Computed values

[r²SCAN] trigonal TlSb(AsO₄)₂ in P3̄: in-plane (ab) electron effective mass = 0.66 m_e, m_e*[001] = 2.3 m_e
[r2SCAN+rVV10] trigonal InGaZrBr₆ in P3̄1c: in-plane (ab) electron effective mass = 5.0 m_e, m_e*[001] = 1.6 m_e